Calculated properties

- LiNaO4Te (I-4, #82), +1.6% [110] uniaxial strain: PBEsol+D3(BJ) calculated Eg (direct) 2.997 eV
- rubidium potassium indium iodide Rb2KInI4 (P2/m, #10): GGA-PBEsol calculated Eg (direct) 2.812 eV
- InAl3P4 (P3m1): HSE calculated Eg (direct) 2.498 eV
- cesium barium fluoride CsBaF3 (R3c, #161), in the FrBaF3 lattice: PBE0+SOC calculated Eg (direct) 8.205 eV
- magnesium cadmium sulfide MgCd3S4 (P-43m, #215), -2.4% (001) biaxial strain: MS2 calculated Eg (direct) 1.999 eV
- BiIn2S2Sb (Cm, #8): DD-r2SCANH calculated Eg (direct) 1.764 eV
- AlInSi2S6 (Cm), +2.4% uniaxial strain along [100]: HSE06+D3(BJ) calculated Eg (direct) 2.472 eV, energy relative to the unstrained structure 1.479 meV atom⁻¹, applied uniaxial stress (σ > 0 for tension) 0.922 GPa
- mercury magnesium telluride HgMg3Te4 (Amm2, #38), +1% [001] uniaxial strain: CAM-B3LYP calculated Eg (direct) 4.271 eV